compound  space group  case  theory  strain normal to the (0001) plane [%]
Te₂Se  R3m, no. 160  -1% biaxial strain in the (0001) plane  r2SCAN+D3(BJ)  0.786